Calculations on the initial uptake of HfCl4 with no inhibitor on disordered RuO2 layer on Ru(0001), with 3.8 OH per nm² (a model of ruthenium's native oxide) versus amorphous SiO2 with 4.1 OH per nm² (10 Pa precursor partial pressure) with transition-state theory on rev-vdW-DF2//r²SCAN+rVV10 (no better than guessing on published processes) (remark: this method missed its lab check on sticking probabilities; first steps on ideal surfaces, not a film's selectivity; one patch of a glass that a learned potential made; the slab has a lower form; this approach missed its lab check on selectivity; uptake on oxidised Ru may be too high) yield a log10 of the uptake rate on oxidised Ru over that on SiO2 (150 °C) of 0.1, a log10 of the uptake rate on oxidised Ru over that on SiO2 (250 °C) of 0.4 and a log10 of the uptake rate on oxidised Ru over that on SiO2 (350 °C) of 0.1.